| compound | symmetry | case | theory | remark | result |
|---|---|---|---|---|---|
| titanium vanadium oxide TiVO4 | P21/m | - | HISS | - | computed gap between the highest occupied and lowest unoccupied levels 4.016 eV; maximum local spin moment 0.791 Bohr magnetons |
| Ta-Mo-Rh-Co compound TaMoRh3Co3 | P-6m2 | neutral Rh antisite on the Co site (Rh_Co), 24 atoms/cell | PBEsol+DMFT | - | largest local d moment surviving at long times in the paramagnet 0.366 Bohr magnetons; largest instantaneous d-shell magnetic moment 1.787 Bohr magnetons |
| Sc-Rh-Pt compound ScRh2Pt | P4/mmm | Hf replacing Sc (Hf_Sc), 1/8 substitution | r2SCAN | - | average DOS within approximately ±0.4 eV of the Fermi level 0.799 states/eV per atom |
| Y2OBr2 | - | sheet | TASK | - | VBM depth below vacuum 4.12 eV |
| Sr2Bi2Cu2S4TeSe | Amm2 | - | PBEsol | doubtful: the cell and its end members may not have kept one structure | energy of mixing ΔE_mix (reference states: SrBiCuS2Se and SrBiCuS2Te, both in space group Cmcm) 5.107 meV atom⁻¹ |
| Ag2Al2SSe3 | C2 | P substituting for S, 1 in 4 | HSE06 | doubtful: it includes the strain energy of another functional's geometry | substitutional energy 2.13 eV |
| gadolinium manganese silicide GdMnSi | P4/nmm | - | PBEsol+DMFT | - | largest local d moment surviving at long times in the paramagnet 1.925 Bohr magnetons; largest instantaneous d-shell magnetic moment 2.618 Bohr magnetons |
| strontium scandium oxide Sr2Sc2O5 | C2/m | (010) facet, slab thickness = 8.2 Å | HSE06 | - | average distance from each atom to its closest neighbor 2.075 Å; slab thickness d between the centres of the outermost atoms 6.181 Å; min. internuclear distance 1.900 Å |
| WNi2Cu | P4/mmm | - | PBEsol | - | Θ_D (elastic) 397.9 K |
| calcium magnesium selenide CaMg5Se6 | C2/m | neutral Mg vacancy (V_Mg) (site 1 of 3), 36-atom cell, chemical potentials of the pure elements | HSE06 | doubtful: it includes the strain energy of another functional's geometry | formation energy E_f 5.44 eV |
| ordered AlP0.25As0.25Sb0.5(11-20) surface | P3m1 | slab thickness = 8.3 Å | r2SCAN+SOC | doubtful: it includes the strain energy of another functional's geometry | surface energy per unit area 0.57 J/m2 |
| Ba-Y-Ru compound BaY3Ru | P63/mmc | - | PET-OMAD-S (machine-learned potential) | - | incompressibility 35 GPa |
| Cs2RbCr3Se6 | Cm | - | HSE06 | - | mean interatomic distance between rubidium and its 6 nearest neighbouring atoms 3.469 Å; mean interatomic distance between cesium and its 6 nearest neighbouring atoms 3.488 Å |
| Pt-In compound Pt4In | I4/m | (100) facet, slab thickness = 9.4 Å | r2SCAN | - | average distance from each atom to its closest neighbor 2.699 Å; slab thickness d between the centres of the outermost atoms 8.200 Å; min. internuclear distance 2.637 Å |
| Cs4Cl3Br | I4/mmm | (100) surface, 7.0 Å film | PBEsol | - | CBM depth below vacuum 1.14 eV |
| SrMnTeO6(11-20) surface | P312 | slab thickness = 10.2 Å | r2SCAN | - | maximum local spin moment 2.615 Bohr magnetons |